Pb3MgS4 [No. 139] by r2SCAN+rVV10 -> crystal density 6.60 g/cm^3, atomization energy per atom 3.78 eV/atom
ScIn3Ti2Se10 [No. 12] by r2SCAN+rVV10 -> calculated band gap 0.73 eV
LiLuMg18Se16S4 [No. 123] by r2SCAN+rVV10 -> net magnetic moment μ 0.00 Bohr magnetons per atom
Sc2MgTiB4N2 [No. 166] by DFT (r2SCAN) -> average volume per atom 10.0 Å³/atom
Cu2ZnSiTeS3 [No. 8] by DFT (r2SCAN) -> net magnetic moment μ 0.00 Bohr magnetons per atom
In7B6Se6 [No. 148] by DFT (r2SCAN) -> net magnetic moment μ 0.00 Bohr magnetons per atom
Hf2V2O9 [C2/m] by r2SCAN+U -> compression modulus 116 GPa
WMo3Re4 [Pm] by DFT (r2SCAN) -> average volume per atom 15.5 Å³/atom
LiGdTi2O6 [No. 36] by r2SCAN, with HSE06's ε∞ -> frequency of the highest optical mode at the Γ point (LO–TO splitting included) 897 1/cm
Ni3PdAs4 [No. 164], spin-orbit: if heavy by DFT (r2SCAN) -> lowest principal value of ρe-ph at 300 K from r2SCAN with any correction for spin-orbit interaction 22.85 micro-ohm cm, resistivity along the most resistive direction divided by that along the least resistive (r²SCAN, any spin-orbit correction included) 1.33, phonon-limited resistivity at 77 K from the Ziman formula (r2SCAN, including any spin-orbit correction) 4.94 micro-ohm cm, d ln ρe-ph/dT at T = 300 K (r2SCAN, SOC-corrected where applicable) 0.349 % per K, electron Drude lifetime τD at T = 300 K from r2SCAN, with spin–orbit correction if any 5.9 fs, ħω_p (r2SCAN, incl. any SOC correction) 5.78 eV
CsScP2Se6 [No. 198] by an independent-particle absorption spectrum (r2SCAN+rVV10, shifted to HSE06's gap) (remark: by direct transitions alone, 0.47 eV above the indirect gap) -> threshold energy hν for an absorption coefficient of 1 per micron 2.02 eV
K8Al2O7 [No. 14] by DFT (r2SCAN) -> net magnetic moment μ 0.00 Bohr magnetons per atom